{"compound": "ZrCl3", "space_group": "P63/mcm", "system": "-0.8% (0001) biaxial strain", "method": "rev-vdW-DF2", "remark": "doubtful: the k-points may have missed a band edge, or a crossing of bands", "mean density of states in a window of roughly ±0.2 eV centred on E_F [states/eV per atom]": 0.265}
{"compound": "Co2Pd", "space_group": "P-3m1", "system": "-1% (0001) biaxial strain", "method": "PBE", "mean density of states in a window of roughly ±0.2 eV centred on E_F [states/eV per atom]": 0.804, "⟨v_F⟩ [10⁵ m/s]": 3.981, "spin polarisation of the electronic states near the Fermi level [%]": -57.07, "max. atomic spin moment m_s [Bohr magnetons]": 1.788}
{"compound": "δ-Pd2Al3", "system": "+3% (11-20) biaxial strain", "method": "PBEsol", "mean density of states in a window of roughly ±0.2 eV centred on E_F [states/eV per atom]": 0.243, "direction-averaged in-plane stress σ_ip (positive for tension) [GPa]": 6.689}
{"compound": "HfSi", "space_group": "Cmmm", "method": "PW91", "mean density of states in a window of roughly ±0.2 eV centred on E_F [states/eV per atom]": 0.472, "⟨v_F⟩ [10⁵ m/s]": 5.062}